DFT results

Compound	Space group	System	Method	Remark	Result
Ga5 In2 P6 Sb1	R3m	+2.25% biaxial strain in the (0001) plane	PBEsol	-	atomic volume 23 A^3/atom
In1 Ru2 Y3	P4/mmm	+1% uniaxial strain along [100]	r²SCAN	-	cell length c 10.90 Å; D_calc 7.340 g/cm³; mean distance to the closest neighbouring atom 2.991 Å; shortest center-to-vertex distance in the Y coordination polyhedron 2.917 Å; longest center-to-vertex distance in the Y coordination polyhedron 3.500 Å; mean lateral strain ε_lat -0.324 %
Ca4 Cd1 Pb2	R-3m	-	PET-MAD-S 1.6 (machine-learned potential)	-	elastic stiffness coefficient c44 22.55 GPa; ν (Hill average) 0.214; longitudinal wave velocity of the polycrystalline aggregate 3.553 km/s; transverse sound velocity vt of the polycrystalline aggregate 2.144 km/s; elastic Debye temperature θD 222.5 K
Cr1 S6 Ta2	P-31m	-	HSE06+D3(BJ)	-	theoretical energy band gap 0.0 eV
PdNi3Au3In3	P3m1	-2.4% biaxial strain in the (0001) plane, other dimensions held	SOGGA11	-	average DOS within approximately ±0.2 eV of the Fermi level 0.539 states/eV per atom; total energy per atom referenced to zero strain 19.15 meV/atom; average in-plane stress (tensile positive) -6.917 GPa
As1 B2 Sb1	Cm	+2% uniaxial strain along [100]	r²SCAN	-	conduction-band effective mass 0.29 m₀
ordered AlP0.5As0.5	R3m	-	PBEsol	doubtful: it relaxed to a cell whose proportions differ from the given one's by over 8%; without LO-TO splitting	top zone-centre optical mode 416 cm^-1
Bi3 Ga3 In1 P1	Pmm2	-	PET-MAD-S 1.6 (machine-learned potential)	-	Voigt–Reuss–Hill shear modulus 23.44 GPa; Young's modulus (Voigt–Reuss–Hill average) 59.54 GPa; ν (Hill average) 0.270; longitudinal wave velocity of the polycrystalline aggregate 3.316 km/s; transverse sound velocity vt of the polycrystalline aggregate 1.861 km/s; elastic Debye temperature θD 198.2 K
wurtzite AlN	-	+1.5% shear strain between [1-100] and [11-20]	TM	-	conduction-band effective mass 0.30 m₀
Ag1 Al2 Cu2 Rh3	Pmmm	-	AM05	-	average DOS within approximately ±0.2 eV of the Fermi level 0.365 states/eV per atom
Br1 I1 Zn1	P6_3mc	at 4 GPa	HSE06+D3(BJ)	-	theoretical energy band gap 2.7 eV
SrZnGeSe4	Ama2	-	PET-OMat-S (machine-learned potential)	-	atomic volume 28 A^3/atom